First-principles data

HSE06 (relaxed in HSE06) run on interstitial O in amorphous InGaZnO4 (cooled at 3 K/ps), at a site where it rests at charge 0 as a peroxide ion, with O bonded to In at 2.19 Å, In at 2.22 Å, Zn at 2.26 Å, and O bonded to Ga at 2.10 Å, Zn at 2.11 Å (remark: a learned potential made the glass; not checked against measurements, and a related check on crystals missed; one site in one model) finished: (0/-1) defect level below the bottom of the conduction band = 0.80 eV, (-1/-2) defect level below the bottom of the conduction band = 1.37 eV, (0/-2) defect level above the top of the valence band = 1.69 eV, (0/-1) defect level above the top of the valence band = 1.98 eV, (-1/-2) defect level above the top of the valence band = 1.40 eV
HISS run on substitutional chlorine impurity (Cl_O) in amorphous In-Ga-Zn-O of composition In:Ga:Zn = 4:1:1, on O site, pre-defect bond distances 1.96 Å to Zn and 2.09/2.14/2.20 Å to In (remark: a learned potential made the glass; not checked against measurements; one site in one model; the ion has left its site, so it's more like an interstitial near a neutral vacancy; includes a lasting rearrangement of the glass) finished: (+1/-1) defect level below the bottom of the conduction band = -0.69 eV
DFT-HSE06 run on interstitial O2 in amorphous Ga-Zn-O (Ga:Zn = 2:1), site beside a cavity, triplet O2 when q = 0, no metal–O bond at either end (remark: a learned potential made the glass; not checked against measurements, and a related check on crystals missed; one site in one model) finished: (0/-2) defect level below the bottom of the conduction band = 0.61 eV, (0/-1) defect level below the bottom of the conduction band = 0.53 eV, (-1/-2) defect level below the bottom of the conduction band = 0.69 eV
DD-PBE0 run on +2 charged peroxide defect (self-trapped holes) in amorphous indium gallium zinc oxide (In:Ga:Zn = 2:1:2), avg. of sites at the VB top (remark: a learned potential made the glass; not checked against measurements, and a related check on crystals missed) finished: (+2/0) defect level below the bottom of the conduction band = 1.88 eV, (+2/0) defect level above the top of the valence band = 1.30 eV
DFT-HSE06 run on one N atom replacing one O atom in amorphous In-Zn oxide (In:Zn atomic ratio 1:1), O site originally coordinated by three Zn at 1.92, 1.96 and 2.04 Å and one In at 2.21 Å (remark: a learned potential made the glass; not checked against measurements, and a related check on crystals missed; a single hole may be bound too weakly; one site in one model; includes a lasting rearrangement of the glass) finished: (+1/0) defect level below the bottom of the conduction band = -0.18 eV, (+1/0) defect level above the top of the valence band = 2.12 eV
HSE06 (relaxed in HSE06) run on +2 charged peroxide defect (self-trapped holes) in amorphous indium gallium zinc oxide (In:Ga:Zn = 2:3:1), residing within a few Å of an O atom with states at the top of the valence band, original first shell: Ga at 1.86 Å, Zn at 1.88 Å, In at 2.06 Å (remark: a learned potential made the glass; not checked against measurements, and a related check on crystals missed; one site in one model; includes a lasting rearrangement of the glass; a lower form of another sort isn't counted) finished: (+2/+1) defect level below the bottom of the conduction band = 1.73 eV, (+2/+1) defect level above the top of the valence band = 0.92 eV
DFT-r2SCAN run on substitutional chlorine impurity (Cl_O) in amorphous In-Ga-Zn-O of composition In:Ga:Zn = 4:2:3, O site, originally CN = 3 with r(O–In) = 2.05, 2.10, 2.11 Å (remark: a learned potential made the glass; not checked against measurements; one site in one model; in a larger cell the conduction band may take its electrons; includes a lasting rearrangement of the glass) finished: (+1/-1) defect level below the bottom of the conduction band = -0.96 eV
DFT-r2SCAN run on O at an interstitial site in amorphous In-Zn oxide (In:Zn = 1:3 at. ratio), at a site where it rests at charge 0 as a peroxide ion, with O bonded to Zn at 2.07 Å, In at 2.28 Å, In at 2.41 Å, and O bonded to Zn at 2.05 Å, Zn at 2.10 Å, In at 2.22 Å (remark: a learned potential made the glass; not checked against measurements, and a related check on crystals missed; a single hole may be bound too weakly; one site in one model) finished: (-1/-2) defect level below the bottom of the conduction band = 0.46 eV, (-1/-2) defect level above the top of the valence band = 0.41 eV
HISS run on interstitial H in a non-crystalline In-Ga-Zn mixed oxide (In:Ga:Zn = 10:1:1 by moles of metal), realization no. 3 of the 177-atom cell (remark: a learned potential made the glass; not checked against measurements) finished: +1/-1 charge-state transition level measured downward from the CBM (each charge at its preferred site, non-hydride configurations excluded at -1) = -0.90 eV, E_c − E(+1/-1), lowest-energy site for each charge state = -0.90 eV
HISS run on an interstitial O2 molecule in amorphous In2O3, at a site beside a void where it rests at charge 0 as a triplet O2 molecule, with O bonded to In at 2.62 Å, In at 2.64 Å, and O bonded to no metal (remark: a learned potential made the glass; not checked against measurements, and a related check on crystals missed; one site in one model) finished: (0/-2) defect level below the bottom of the conduction band = 0.52 eV, (0/-1) defect level below the bottom of the conduction band = 0.92 eV, (-1/-2) defect level below the bottom of the conduction band = 0.12 eV
HISS run on substitutional fluorine impurity (F_O) in amorphous In-Ga-Zn-O of composition In:Ga:Zn = 3:2:1, O site with Zn–O = 2.01 Å and In–O = 2.04, 2.10 Å before defect formation (remark: a learned potential made the glass; not checked against measurements; one site in one model) finished: (+1/-1) defect level below the bottom of the conduction band = -0.49 eV
DFT-r2SCAN run on H at an interstitial site in amorphous Ga-Zn oxide (Ga:Zn = 5:1 at. ratio), realization no. 3 of the 174-atom cell (remark: a learned potential made the glass; not checked against measurements; the RPA puts such levels lower in energy) finished: +1/-1 charge-state transition level measured downward from the CBM (each charge at its preferred site, non-hydride configurations excluded at -1) = -0.44 eV, E_c − E(+1/-1), lowest-energy site for each charge state = -0.44 eV